compound; space group; case; theory; a-axis lattice constant [Å]; lattice parameter c [Å]; average nearest-neighbor distance at the 6-coordinate dopant site [Å]; change in average atomic volume [%]
RhTe6I3; R-3c; Ir on the Rh site, 1/4 substitution; r²SCAN+rVV10; 15.48; 10.00; 2.684; 0.035